TASK run on antifluorite K2ReCl6 (Fm-3m) (remark: not the ground state) finished: largest local spin magnetic moment μ_spin = 2.467 μB; vs experiment: ordered moment 2.6 μB (for Re, neutron diffraction)